Compound; Space group; System; Functional; Remark; Static dielectric constant; expt.
orthorhombic Mg2CdZn2O5; Imm2, orthorhombic; -; DFT-PBEsol; doubtful; 8.9; -
antifluorite Rb2S; -; -; DFT-PBEsol; -; 6.3; -
tetragonal YInN2; P4/nmm, tetragonal; -; DFT-PBE; doubtful; 69.6; -
wurtzite MgTe; P63mc; at 3 GPa; DFT-PBE; -; 7.6; MgTe (β, wurtzite, P63mc) at ambient pressure: static permittivity = 6.1